Calculated properties

a mean-field microkinetic model on r²SCAN+rVV10//rev-vdW-DF2 (worse than guessing on published processes) gives a thermal MoCl5–SiH3CH3 ALD cycle for MoSi2 on the Mo/Si-terminated (110) face of tetragonal MoSi2 (doses: 10 Pa for 2 s then 100 Pa for 10 s, with 5 s purges) (remark: this model missed its lab check; some by-products' volatility is assumed; saturation is unsure, as dense layers rebuild the surface; no growth of MoSi2, with solid C favoured; that may be false, as this functional puts deposition too far uphill; not yet steady) a net number of Mo atoms deposited per unit area per cycle at 100 °C of 0.00 atoms/nm² and a net number of Si atoms deposited per unit area per cycle at 100 °C of -0.0071 atoms/nm².